Calculated properties

Re2As3P5 (space group P1) by GAM (remark: without LO-TO splitting) → highest phonon wavenumber at q = 0 (without LO–TO splitting) 482 cm-1
ZnCd5S4Te2 (space group P1) by Stillinger-Weber (force field) (remark: without LO-TO splitting) → highest phonon wavenumber at q = 0 (without LO–TO splitting) 412 cm-1
RhCu2Al3 (space group Cmmm) by MACE-MPA-0 (machine-learned potential) (remark: without LO-TO splitting) → highest phonon wavenumber at q = 0 (without LO–TO splitting) 321 cm-1
Sn5Si7 (space group Cm) by r2SCAN meta-GGA (remark: without LO-TO splitting) → highest phonon wavenumber at q = 0 (without LO–TO splitting) 474 cm-1
PtNiCuAl3 (space group Amm2) by DFT (PBEsol) (remark: without LO-TO splitting) → highest phonon wavenumber at q = 0 (without LO–TO splitting) 369 cm-1
W3Hg (space group Pm-3n) by HISS (remark: without LO-TO splitting) → highest phonon wavenumber at q = 0 (without LO–TO splitting) 194 cm-1
HfTiNbZn (space group P4mm) by HSE06 hybrid DFT (remark: without LO-TO splitting) → highest phonon wavenumber at q = 0 (without LO–TO splitting) 238 cm-1
Pb2IrRhN2 (space group Pmmm) by HSE06 hybrid DFT (remark: without LO-TO splitting) → highest phonon wavenumber at q = 0 (without LO–TO splitting) 851 cm-1
Mn2NiPt9 (space group P-3m1), under biaxial strain of +2.4% in the (0001) plane by PET-OMat-S (machine-learned potential) (remark: without LO-TO splitting) → highest phonon wavenumber at q = 0 (without LO–TO splitting) 207 cm-1
Mg2AgInSe4 (space group I-42m), +1.5% biaxial strain in (100), no Poisson relaxation by DFT (PBEsol) (remark: without LO-TO splitting) → highest phonon wavenumber at q = 0 (without LO–TO splitting) 266 cm-1
RuPtCuAl (space group Pmmm) by DFT (PBEsol) (remark: without LO-TO splitting) → highest phonon wavenumber at q = 0 (without LO–TO splitting) 324 cm-1
Ti2Nb2VN5 (space group P3m1) by DFT (PBEsol) (remark: without LO-TO splitting) → highest phonon wavenumber at q = 0 (without LO–TO splitting) 645 cm-1